Calculations on VWRhPt (Pmmm, no. 47) (shear strain of +3% between the [100] and [001] directions) with HSE yield a computed band gap of 0.00 eV.

With DFT-LDA, we obtain for KAlSe2 (I-42d) a computed Eg (direct) of 2.559 eV.

With SG4, we obtain for Ni3InSn2 (P6/mmm) (+3% biaxial strain in the (0001) plane) a computed band gap of 0.00 eV.

With HSE, we obtain for Hf3Ta5V4 (I4mm) an atomic volume of 17.7 Å^3/atom.

With PBE0, we obtain for CsLiAg2Br4 (I222, no. 23) an atomic volume of 34.1 Å^3/atom.

Calculations on VO3 (R-3m, no. 166) with r²SCAN yield a density of 3.323 g/cm^3, an a of 5.188 Å and a unit-cell edge length c of 6.363 Å.

Experiment gives S (rhombic α, Fddd) a density of 2.07 g/cm³ (293 K). Calculations on S (Cmme) with rev-vdW-DF2 yield an a of 3.891 Å, a b lattice parameter of 9.684 Å, a unit-cell edge length c of 5.123 Å, a density of 2.207 g/cm^3 and an average nearest-neighbor distance of 1.902 Å.

Calculations on BaAlGaO4 (Cc, no. 9) with r²SCAN yield an average ε∞ of 3.020 and a long-wavelength index of refraction (isotropic average) of 1.738.